According to DFT-r2SCAN, a complex of a Si vacancy and 4 added H near the a-SiO₂/a-InGaZnO₄ interface (a-SiO₂ side of interface 1, d = 1.8 Å) (remark: one site in one model; includes a wider rearrangement of the stack; an unsure charge correction; not checked against measurements) has a binding energy of 4 H relative to free atoms (positive = bound), with the Fermi level at the conduction band minimum of amorphous InGaZnO₄ of 16.67 eV.
According to DFT-r2SCAN, an O atom (bonded to 4 Zn; 2.70 Å from the defect) at interstitial H (charge +1; as a hydroxyl; nearest metals Zn at 2.4 Å, Zn at 2.5 Å, Zn at 2.7 Å, In at 2.8 Å and Zn at 3.0 Å) in a-InZnO (In:Zn = 1:3) (remark: not checked against measurements; a learned potential made the glass; without the cell's charged background, about 0.2 eV higher per unit of positive charge; with the core hole its sign may differ) has an initial-state O 1s core-level binding energy shift relative to the O average in the defect-free film of -0.18 eV and an initial-state ΔBE(O 1s) vs. the same atom without the defect of 0.19 eV.
According to HSE06 (relaxed in HSE06), H_i defect in amorphous In-Ga-Zn oxide, cation ratio In:Ga:Zn = 10:1:1 (177-atom supercell, sample 2, EF at the CBM, referenced to ½H₂) (remark: a learned potential made the glass; the activation energy is too high, to judge by measurements) has a formation plus migration energy for long-range diffusion, from the lowest-energy site, charge state +1 of -0.27 eV.
According to LC-ωPBE-D3(BJ)/SMD//B3LYP-D4, Si–Si bond oxidation by H₂SO₅ in water at a SiF₂-Si edge site of the H-capped Si10 cage cluster modeling Si(100) (3 extra explicit H2O, preassociated etchant at 1 mol/L, multistep oxidation) (remark: this method missed its lab check) has a ΔG‡(25 °C, largest rise from reactants or any earlier minimum) of 95.6 kJ mol⁻¹ and a log10 of the per-bond transition state theory rate in s⁻¹ at 25 °C with 1 M preformed etchant complex of -4.0.